When ZnSb2O3Br2 [P-1] is calculated with r2SCAN+rVV10, the zinc 3d occupation number per atom is 9.9, the centroid of the occupied Zn 3d PDOS (E_VBM = 0) is -5.11 eV, the antimony 5s occupation number per atom is 1.6, the centroid of the occupied Sb 5s PDOS (E_VBM = 0) is -6.39 eV, the antimony 5p occupation number per atom is 1.6 and the centroid of the occupied Sb 5p PDOS (E_VBM = 0) is -3.49 eV.
When MnMg₂BiO₆ [Cmcm, No. 63] is calculated with r2SCAN+U, the oxygen 2p occupation number per atom is 5.1 and the centroid of the occupied O 2p PDOS (E_VBM = 0) is -3.12 eV.